With r²SCAN, we obtain for La on Hf's site next to a vacancy of O in monoclinic HfO2 (space group P21/c) (on the O site with 3 Hf neighbours at a mean 2.08 Å, net spin 0 μB at charge -1 and 1 μB at charge -2) (remark: one charge would lose its carrier to a band; such energies were too low in their lab check) a vertical absorption energy for exciting an electron from the defect at charge -2 to the conduction band of 0.70 eV.

With LDA on r²SCAN+rVV10 geometries, we obtain for a short-circuited ZrB2(0001)/Al0.67Sc0.33N(0001)/ZrB2(0001) capacitor with a wurtzite film and B-terminated electrodes (8 cation planes thick, ordered alloy with zigzag chains of the rarer cation, AlB2-type ZrB2 strained to fit the film, abrupt single-domain model) (remark: the same calculation in HSE06 missed its lab check) an electron barrier Φe at the interface with negative bound polarization charge of 0.96 eV, an electron injection barrier at the electrode to which the polarization points of 1.96 eV, a hole Schottky barrier height with polarization pointing away from the interface of 2.01 eV and a φBp at the interface where P points from the film into the electrode of 1.02 eV.

Calculations on paired Ru and Si vacancies in orthorhombic Ru2Si (space group Pnma) with GGA-PBEsol (remark: not checked against measurements; its lowest form is 2 × Ru vacancy plus Ru on Si's site) yield a binding energy Eb (> 0 is attractive) for 2 × Ru vacancy and Ru on Si's site of 0.61 eV.

Calculations on gaseous Co(EtCp)H⁻ (triplet, anion of: (ethylcyclopentadienyl)hydridocobalt) with ωB97X-D3(BJ) yield a q_Hirshfeld(Co) of -0.15 e, a q_Hirshfeld(EtCp) of -0.59 e, a charge from Hirshfeld population analysis on the lone H bound to the central Co of -0.26 e, an integrated spin density on the Co atom (Hirshfeld partitioning) of 1.92, a Hirshfeld spin population on the ethylcyclopentadienyl ligand of 0.06 and a Hirshfeld spin population on the terminal H atom bonded to the central Co of 0.01.